Computed values

crystal & symmetry & case & theory & remark & result \\
\hline
tetragonal HfZr₂NbO₈ & P4̄m2 & +3% biaxial strain in the (110) plane, other dimensions held & PET-OMat-S (machine-learned potential) & - & energy relative to the unstrained cell 22.34 meV/atom; mean in-plane stress, positive in tension 9.632 GPa \\
monoclinic Pt₅Ni₃Ge₂Si₆ & Pm & +0.75% uniaxial strain along [100] & PET-OMat-S (machine-learned potential) & - & energy relative to the unstrained cell 0.426 meV/atom; uniaxial stress, positive in tension 1.237 GPa \\
InS & - & two-dimensional crystal, +1.6% uniaxial strain in its plane, at right angles to a shortest lattice vector & DFT-r2SCAN & - & electron effective mass 0.25 electron masses \\
VS₂ & - & two-dimensional crystal & HSEsol & - & magnetic moment 0.33 μB per atom \\
trigonal RuRhNi & P3m1 & - & DFT-PBE & doubtful & largest spin moment on one atom 0.243 μB \\
BaSrZr2O6 & Amm2 & - & DFT-PBE & doubtful & hole mass (harmonic mean over directions) 1.248 m_e \\
Zr₂CSn MAX phase & - & +1.6% uniaxial strain along [11-20] & DFT-r2SCAN & - & volume 18.2 Å³ per atom \\
tetragonal Pb₂AlNbO₆ & P4/mmm & +2% biaxial strain in the (001) plane & DFT (LDA) & doubtful & mean electronic relative permittivity 7.219 \\